* BaCaLa (space group P4/nmm), (100) facet, 7.8 Å film: HSE06 work function 2.57 eV
* RbVBr3, film with its surfaces parallel to the (10-10) planes, about 13 Å thick, with Cs for the outermost Rb: LDA work function 2.29 eV
* Sc2ZnN (space group Cmcm), (001) facet, 8.8 Å film: HISS work function 3.45 eV
* ScWO4 (space group Cmmm), (010) surface, 10.4 Å film: MS-PBEl work function 3.96 eV
* ScHfAg, film with its surfaces parallel to the (001) planes, about 12 Å thick ({001} on the underlying tetragonal axes), with Li for the outermost Sc: r2SCAN work function 3.59 eV
* TaAlB (space group Cmcm), (001) surface, 6.2 Å film: r2SCAN work function 4.22 eV
* Sr2MgZn, (110) film, about 8 Å thick, with Tl for the outermost Mg: v2-sregTM work function 3.05 eV
* Sr2Cu, (110) film, about 8 Å thick: r2SCAN work function 2.57 eV